Simulation summary

formula & space group & method & computed G0W0 band gap without excitonic effects [eV] \\
\hline
SrTi(PO₄)₂ & C2/m, #12 & G0W0@r2SCAN, before the exciton & 5.39 \\
LiMg₂AlF₈ & P312, #149 & G0W0@r2SCAN, before the exciton & 13.24 \\
strontium hexafluorosilicate (SrSiF₆) & Fm3̄m, #225 & G0W0@r2SCAN, before the exciton & 12.36 \\
Cs₂Pt₃S₄ & Fmmm, #69 & G0W0@r2SCAN, before the exciton & 2.80 \\
Sr₂Si(CN₂)₄ & I4̄, #82 & G0W0@r2SCAN, before the exciton & 7.24 \\
CaGe2O5 & P-1 & G0W0@r2SCAN, before the exciton & 5.47 \\
BeSiO₃ & Cmce, #64 & G0W0@r2SCAN, before the exciton & 9.33 \\
BaBeSiO₄ & P6₃, #173 & G0W0@r2SCAN, before the exciton & 7.56 \\
malayaite (CaSnSiO₅) & - & G0W0@r2SCAN, before the exciton & 6.34 \\
BaH(NH2) & P21/m & G0W0@r2SCAN, before the exciton & 4.86 \\
caesium phosphate (Cs₃PO₄) & I4̄2m, #121 & G0W0@r2SCAN, before the exciton & 6.19 \\
Tl₃BSe₃ & P2₁/m, #11 & G0W0@r2SCAN, before the exciton & 1.95 \\
Rb₂Sn(CO₃)₂ & R3̄m, #166 & G0W0@r2SCAN, before the exciton & 5.09 \\
NbO(PO4) & C2 & G0W0@r2SCAN, before the exciton & 5.32 \\
Li₃TaS₄ & Pmn2₁, #31 & G0W0@r2SCAN, before the exciton & 4.75 \\
SrZn(CN₂)₂ & I4̄2d, #122 & G0W0@r2SCAN, before the exciton & 6.04 \\
CaBiO₂I & I4mm, #107 & G0W0@r2SCAN, before the exciton & 3.67 \\
TlTcO4 & I41/a & G0W0@r2SCAN, before the exciton & 4.44 \\
Cs2Li2SiO4 & P-1 & G0W0@r2SCAN, before the exciton & 6.81 \\
HeAlF₃ & Pm3̄m, #221 & G0W0@r2SCAN, before the exciton & 14.83 \\
LiBeBO₃ & P2₁, #4 & G0W0@r2SCAN, before the exciton & 11.37 \\
barium aluminum tantalate (Ba₂AlTaO₆) & Fm3̄m, #225 & G0W0@r2SCAN, before the exciton & 5.70 \\
Sr₂MgP₂ & Cmc2₁, #36 & G0W0@r2SCAN, before the exciton & 2.41 \\
aluminium phosphate (AlPO₄) & P4̄3n, #218 & G0W0@r2SCAN, before the exciton & 9.84 \\